Calculated properties

OH-terminated m-HfO<sub>2</sub>(-111) (terminal OH: 2.3 nm⁻², bridging OH: 2.3 nm⁻²), Hf atom (in Cl2HHfO; bonded to O and 2 Cl, and to 3 O of the surface) of the adsorbed product of the step O-HfCl3* + H2O → O-HfCl2(OH)* + HCl (earlier: HfCl4 binds at O-H and loses Cl as HCl), coverage 0.76 per nm² / HSE06 ΔSCF on r²SCAN+rVV10 geometries (remark: its lab check passed, but had no case like this; its calibration, in a metal, may not carry over; the product may have lower forms; less sure for a transition metal in a compound) / Hf 4f7/2 binding energy (referenced to the vacuum level of the adsorbate-free surface, calibrated to one measured line) 21.87 eV
non-crystalline InGaZnO<sub>4</sub> formed by cooling at 3 kelvin per picosecond, Ga atom (bonded to 4 O at 1.83 to 1.88 Å) (the higher in coupling of 2 such), defect-free, quenched sample 7 / LAK on r²SCAN geometries (remark: such values missed their lab check; a learned potential made the glass) / gallium-71 quadrupolar coupling C_Q 18.3 MHz
bimolecular gas-phase abstraction step OH + Al(CH<sub>3</sub>)<sub>2</sub>Cl → H<sub>2</sub>O + Al(CH<sub>2</sub>)(CH<sub>3</sub>)Cl / ωB97X-D3(BJ) / reacting C-H bond length in reactant 1 1.10 angstrom / C-H Mayer BO (reacting bond, reactant 1) 0.93 / q<sub>Hirshfeld</sub>(Al) in the first reactant 0.58 e / Hirshfeld charge of the reaction-site C atom in the first reactant -0.31 e
SnS-type GeS monolayer, at +1% biaxial strain, relaxed from a polar start / r²SCAN+rVV10 (remark: not checked against measurements) / energy of the valence band top at the Gamma point measured from the vacuum level above -5.358 eV / vacuum-aligned CBM at fractional position 0.77 along Γ→Y (top-side vacuum reference) -3.322 eV
hydroxylated wurtzite ZnO(0001), OH_br density = 5.6 nm⁻² (br = bridging), reaction O-H* + O-Sn(NMe2)3* → (O)2Sn(NMe2)2* + HNMe2 (later ligand exchange; following O-H* + Sn(NMe2)4 → O-Sn(NMe2)3* + HNMe2; the grafted Sn is bonded to one O and one OH of the surface), 1.08 nm² cell / rev-vdW-DF2//r²SCAN+rVV10 (remark: not checked against measurements; the polar slab has an unscreened field) / net reaction energy to the desorbed, separated products 0.38 eV / pre-desorption reaction energy (to adsorbed products) -0.40 eV / energy of desorption of the gaseous product 0.78 eV
reaction SiCl* + H* → HCl* + Si* on Si-terminated C49-TiSi2(021) (axes a < c < b) / r²SCAN+rVV10//rev-vdW-DF2 (remark: not checked against measurements) / ΔE<sub>rxn</sub> (species adsorbed separately) 1.65 eV
O at the Rh/TiN coincidence phase boundary with (111) planes facing each other and N-terminated TiN, one solute atom per 1.00 nm², matched at 16:13 surface cells, rotated by 13.9°, TiN strained by -0.4% and -0.4% / r²SCAN (remark: this method missed its lab check; an idealized interface, with no sites tried inside the TiN; the host has moments that may be an artifact) / solute-induced change in the work of separation per solute atom in the Rice-Wang model, solute on the Rh side after fracture (negative = embrittling) -2.02 eV / change in the Griffith work of interfacial separation due to the solute (solute on the Rh fracture surface) -0.32 J/m^2
ZrO<sub>2</sub> + 6.25 at.% Ce (cation basis), orthorhombic Pbca, antipolar, clamped to the polar phase's (001) plane at -3% biaxial strain, in its own lowest orientation, one quasi-random Zr30Ce2O64 cell / r²SCAN+rVV10 (remark: not checked against measurements) / short lattice constant of the pseudocubic cell 4.935 angstrom / intermediate pseudocubic lattice parameter 5.130 angstrom / long-axis lattice parameter of the pseudocubic cell 5.325 angstrom
Ruddlesden-Popper Sr3Ti2O7 with 2 La for Sr and 2 Na for Sr in 2 formula units, lowest arrangement found, stress-free, space group Cc, the ideal Ruddlesden-Popper cell's axes a ≤ b / r²SCAN+rVV10 (remark: not checked against measurements; the cell is polar, so this may be a frozen ferroelectric's response; includes local shifts around the defects) / P<sub>ionic</sub> from formal oxidation states 10.7 μC/cm2
clean W(110) surface, reaction Ru(chd)(CO)3 → C9H7O3Ru* + H* (by C-H scission; Ru(chd)(CO)3 = tricarbonyl(1,3-cyclohexadiene)ruthenium), 1.13 nm² cell / rev-vdW-DF2//r²SCAN+rVV10 (remark: not checked against measurements) / E(adsorbed products) − E(separated reactants) -4.90 eV
the reaction CH2OH* → CHOH* + H* on Si-terminated hexagonal MoSi2(10-11) / harmonic transition-state theory on RPBE//rev-vdW-DF2 / log10 of the reverse rate constant in s⁻¹ at 300 °C, per site at unit coverages 5.0
FeSi-type RuSi, silicon-site phosphorus, with the pure elements as reservoirs / r²SCAN with HSE06 band edges (remark: an unsure finite-size correction; not checked against measurements) / formation energy with the Fermi level at midgap 0.44 eV / stable charge state q at midgap E<sub>F</sub> 1 e